Simulation summary

## gaseous MnI3
PBE0-D3(BJ) results
smallest Mn-I interatomic distance, central atom to ligand: 2.523 Å
longest Mn-I bond length, centre to ligand: 2.623 Å
intrinsic atomic orbital partial charge on the central manganese: 1.13 e
Bader charge of the central Mn atom: 1.14 e